triclinic Cs₂Tl₂Te₂Se (P-1) / HSE06 hybrid DFT / calculated band gap: 0.00 eV
ZrTa7Co2Ni2 (Cmm2) / r2SCAN meta-GGA / volume: 15.7 Å³ per atom